According to PBEsol, intermetallic LaY (P4/mmm) (remark: doubtful: the cell and its end members may not have kept one structure) has an energy of mixing from La and Y in the Fm-3m structure of 4.247 meV/atom.